Calculated properties

Formula	Symmetry	Method	E_vac − E_VBM [eV]
rhombohedral ScGaB₂O₆(10-14) surface	R-3	r2SCAN	7.3
orthorhombic Al₆SiTe₃O₂₀(100) surface	Cmmm	r2SCAN	7.2